First-principles data

* a-HfO2 with a surface OH coverage of 6.7 per nm², HfCl4 adsorbed on a full inhibitor layer of benzoic acid (bound by PhCOOH + OH* → C7H5O2* + H2O; 5.0 per nm²), less one molecule per cell,, in-plane cell area 1.19 nm²: rev-vdW-DF2//r2SCAN+rVV10 (remark: not checked against measurements; one patch of a glass that a learned potential made) adsorption energy for molecular (undissociated) adsorption, negative if favorable -0.41 eV